First-principles data

[DFT (r2SCAN)] CaBi2ZrO6 (R3, #146), at 6 GPa (remark: without LO-TO splitting): highest zone-center phonon frequency = 672 cm-1
[DFT-PBEsol] YGaO2Se (P4mm) (remark: without LO-TO splitting): highest zone-center phonon frequency = 530 cm-1